First-principles data

[r2SCAN meta-GGA] Na3TeF (space group R-3m), As_{Te} defect, substituted fraction x = 1/7: substitutional energy = 2.66 eV
[PET-MAD-S 1.6 (machine-learned potential)] SnGe11 (space group P1), Sb_{Ge} defect (site 9 of 11), substituted fraction x = 1/33: substitutional energy = 0.53 eV
[DFT (PBEsol)] Ba2BiTaO6 (space group R-3), Sn_{Ta} defect, substituted fraction x = 1/4 (remark: doubtful): substitutional energy = 5.74 eV
[DFT (PBEsol)] β′-Mg9Si5, Li_{Si} defect (site 2 of 3), substituted fraction x = 1/10: substitutional energy = 0.90 eV
[r2SCAN+D3(BJ)-ATM] Cd2GeSiP4 (space group I-4), Bi substituting for Cd (site 2 of 2), 1 in 10: substitutional energy = 2.50 eV
[HSE06 hybrid DFT] Li2CuAsS4 (space group I-42m), O_{S} defect, substituted fraction x = 1/20: substitutional energy = -1.71 eV
[rev-vdW-DF2] HfCoGe2 (space group P4/nmm), Ti_{Hf} defect, substituted fraction x = 1/8 (remark: doubtful: it includes the strain energy of another functional's geometry): substitutional energy = 0.38 eV
[AM05] CuAl2-type iron digermanide, Ta_{Ge} defect, substituted fraction x = 1/16 (remark: doubtful: it includes the strain energy of another functional's geometry): substitutional energy = 0.19 eV
[vdW-DF2] trirutile-type MgBi2O6, Cr_{Bi} defect, substituted fraction x = 1/8 (remark: doubtful: it includes the strain energy of another functional's geometry): substitutional energy = -3.03 eV
[DFT (PBEsol)] rubidium lithium molybdate (space group Cc), Cd_{Li} defect, substituted fraction x = 1/4: substitutional energy = 4.04 eV
[DFT (PBEsol)] ordered Sn0.375Ge0.375Si0.25 (space group Pm), Sb_{Sn} defect (next to 1 Ge, 1 Si and 2 Sn), substituted fraction x = 1/12 (remark: doubtful): substitutional energy = 0.19 eV
[r2SCAN+SOC] In2Al3PAs4 (space group I-4m2), Ge substituting for As (site 1 of 2), 1 in 12 (remark: doubtful: it includes the strain energy of another functional's geometry): substitutional energy = 1.79 eV
[r2SCAN+D3(BJ)-ATM+SOC] Hg4Zn3Se2Te5 (space group Cm), Li substituting for Hg (site 3 of 4), 1 in 12 (remark: doubtful: it includes the strain energy of another functional's geometry): substitutional energy = -1.40 eV
[r2SCAN meta-GGA] LaPd4Zn8 (space group C2/m), Ni_{Zn} defect (14-fold site), substituted fraction x = 1/16: substitutional energy = 0.31 eV
[mBEEF] In6N2P3As (space group Cm), Te_{As} defect, substituted fraction x = 1/4 (remark: doubtful: it includes the strain energy of another functional's geometry): substitutional energy = 0.05 eV
[DFT-LDA] ordered Sc0.5Al0.5N (space group P3m1), Ge_{Al} defect (site 1 of 2), substituted fraction x = 1/8 (remark: doubtful: it includes the strain energy of another functional's geometry): substitutional energy = 4.02 eV
[r2SCAN meta-GGA] BiFeO3 (space group R-3), Zn substituting for Bi, 1 in 8 (remark: doubtful: it includes the strain energy of another functional's geometry): substitutional energy = 0.18 eV
[DFT (PBEsol)] RuCo2Ni (space group P-6m2), Fe_{Ru} defect, substituted fraction x = 1/9: substitutional energy = -0.38 eV
[SevenNet-0 (machine-learned potential)] B20 PtAl (space group P2_13), Ir_{Pt} defect, substituted fraction x = 1/16: substitutional energy = 0.09 eV
[mBEEF] Ni3Ti-type TiPt3, Zn_{Pt} defect (site 2 of 2), substituted fraction x = 1/24 (remark: doubtful: it includes the strain energy of another functional's geometry): substitutional energy = 0.52 eV
[r2SCAN+rVV10] Mg4YAu5 (space group P4/mmm), Ga_{Au} defect (site 1 of 3), substituted fraction x = 1/20: substitutional energy = 0.83 eV
[r2SCAN+SOC] HfZr4TiN6 (space group P4mm), C substituting for N (site 6 of 6), 1 in 24 (remark: doubtful: it includes the strain energy of another functional's geometry): substitutional energy = 1.45 eV
[PET-OMat-S (machine-learned potential)] chalcopyrite silver thiogallate (space group I-42d), Fe_{Ga} defect, substituted fraction x = 1/8: substitutional energy = 1.24 eV
[PET-OMat-S (machine-learned potential)] ordered Cd0.5Hg0.5Se0.5Te0.5 (space group P-4m2), As_{Te} defect (next to 4 Hg), substituted fraction x = 1/8: substitutional energy = 0.80 eV
[HSE06 hybrid DFT] La5Ru2Sn (space group Fmmm), Y_{La} defect (4-fold site), substituted fraction x = 1/20 (remark: doubtful: it includes the strain energy of another functional's geometry): substitutional energy = -0.08 eV
[GAM] Pt4Zn3Ga (space group C2/m), Tl_{Ga} defect, substituted fraction x = 1/4 (remark: doubtful: it includes the strain energy of another functional's geometry): substitutional energy = 2.52 eV
[optB88-vdW] VMo2TaS8 (space group Pmm2), Cr substituting for Mo (site 2 of 2), 1 in 4 (remark: doubtful: it includes the strain energy of another functional's geometry): substitutional energy = 0.71 eV
[DFT (PBEsol)] Mn2HfWO8 (space group Cmmm), F_{O} defect (next to 2 Mn and 1 W), substituted fraction x = 1/16 (remark: not the ground state): substitutional energy = -0.70 eV
[HSE06 hybrid DFT] In3Te4 (space group R-3m), Sb_{In} defect (site 1 of 2), substituted fraction x = 1/12 (remark: doubtful: it includes the strain energy of another functional's geometry): substitutional energy = 0.87 eV
[DFT (PBEsol)] ZrTi2InB (space group P2/m), Hf_{Zr} defect, substituted fraction x = 1/6: substitutional energy = 0.04 eV
[MACE-MPA-0 (machine-learned potential)] delafossite LaCuO2, Eu_{La} defect, substituted fraction x = 1/8: substitutional energy = 1.77 eV
[r2SCAN meta-GGA] Ru3Sn7 (space group Im-3m), Bi_{Sn} defect (7-fold site), substituted fraction x = 1/28: substitutional energy = 0.31 eV